Simulation summary

When cubic TaIrZn$_{2}$(110) surface [F$\bar{4}$3m] (6.5 Å film) is calculated with MGGAC, the work function is 4.66 eV.
When the (100) surface of Ca2AlF8 [C2/m] (4.4 Å film) is calculated with HISS, the work function is 8.22 eV.
We ran PBEsol on rhombohedral IrCo$_{3}$Ni(11$\bar{2}$0) surface [R3m] (7.7 Å film) and found that its work function is 4.62 eV.
When the (010) surface of PdGa3Sn [P21/m] (5.8 Å film) is calculated with HSE06, the work function is 4.41 eV.
We ran r²SCAN+SOC on tetragonal Sc$_{2}$Au$_{3}$Ag(110) surface [P4mm] (7.4 Å film) and found that its work function is 4.15 eV.
We ran PBEsol on tetragonal Ta$_{4}$Pt(100) surface [I4/m] (3.5 Å film) and found that its work function is 3.77 eV.
We ran HISS on tetragonal LaYBi(100) surface [P4/nmm] (6.9 Å film) and found that its work function is 3.13 eV.
When tetragonal ScCoC$_{2}$(100) surface [P4/nmm] (5.0 Å film) is calculated with r²SCAN, the work function is 3.97 eV.
We ran HSE06 on tetragonal Sn$_{2}$HgBi$_{2}$(100) surface [P4/mbm] (12.9 Å film) (remark: doubtful) and found that its work function is 4.03 eV.
We ran r²SCAN on orthorhombic WCr(001) surface [Imma] (4.3 Å film) and found that its work function is 4.68 eV.
We ran HSE06 on tetragonal MgPd$_{5}$Zn$_{2}$(100) surface [I4/mmm] (4.1 Å film) and found that its work function is 4.39 eV.
When tetragonal SrAg$_{2}$GaSi(100) surface [I4mm] (8.9 Å film) is calculated with SOGGA, the work function is 3.48 eV.
We ran SG4 on tetragonal Pt$_{4}$Au$_{5}$(110) surface [I4/mmm] (18.1 Å film) and found that its work function is 5.54 eV.
We ran LDA on cubic TiNbMnRu(110) surface [F$\bar{4}$3m] (4.3 Å film) (remark: doubtful) and found that its work function is 4.57 eV.
When the (001) surface of Ca4PdIn [C2/c] (8.4 Å film) is calculated with r²SCAN, the work function is 2.87 eV.
When orthorhombic Mn$_{2}$PAs(010) surface [Pmn2$_{1}$] (10.6 Å film) is calculated with HSE06 (remark: doubtful), the work function is 4.91 eV.
When orthorhombic AuCu$_{3}$(110) surface [Pmmm] (8.6 Å film) is calculated with PBEsol, the work function is 5.01 eV.
We ran HSE06 on the (101) surface of Hf2Ge [I4/mcm] (10.2 Å film) and found that its work function is 3.49 eV.
We ran PBEsol on tetragonal AuCu$_{2}$Zn(100) surface [I$\bar{4}$m2] (7.5 Å film) and found that its work function is 4.66 eV.
When tetragonal LaRhAsF(101) surface [P4/nmm] (10.9 Å film) is calculated with r²SCAN, the work function is 3.70 eV.
When the (110) surface of TiVC [I-42d] (7.3 Å film) is calculated with v2-sregTM (remark: doubtful: the cells may be in different spin or electronic states, so their differences needn't come from the stated change), the work function is 3.24 eV.
We ran HSE06 on a slab model of the (110) surface of HfPdCu (about 7 Å thick, with Zn for the outermost Cu) and found that its work function is 4.55 eV.
When monoclinic TaSiC$_{2}$(010) surface [Cm] (8.1 Å film) is calculated with rev-vdW-DF2, the work function is 4.22 eV.
We ran HSE06 on monoclinic Pt$_{8}$PdCu$_{2}$(100) surface [C2/m] (13.4 Å film) and found that its work function is 5.15 eV.
We ran BEEF-vdW on the (100) surface of TaCo2B4 [Immm] (7.6 Å film) and found that its work function is 5.38 eV.
We ran HSE06 on hexagonal ZrCu$_{2}$Sn(10$\bar{1}$0) surface [P6$_{3}$/mmc] (7.4 Å film) and found that its work function is 3.36 eV.
We ran EV93 on monoclinic La$_{2}$Ni$_{2}$Ga(010) surface [C2/c] (5.5 Å film) and found that its work function is 2.28 eV.
We ran HSE06 on L12-ordered Fe$_{3}$Pt(311) surface (5.5 Å film) and found that its work function is 4.17 eV.
We ran PBEsol on tetragonal MnCo$_{5}$(110) surface [P4/mmm] (6.9 Å film) and found that its work function is 4.66 eV.
We ran HSE06 on a slab model of the (0001) surface of Pd$_{3}$Cu (about 9 Å thick, with Mn for the outermost Cu) (remark: doubtful) and found that its work function is 4.73 eV.
We ran PBEsol on a (001) film of TiIn (about 10 Å thick ({10-10} on the underlying hexagonal axes), with Au for the outermost In) and found that its work function is 4.42 eV.
We ran r²SCAN on the (001) surface of HfCrP [Pnma] (3.7 Å film) (remark: doubtful) and found that its work function is 3.95 eV.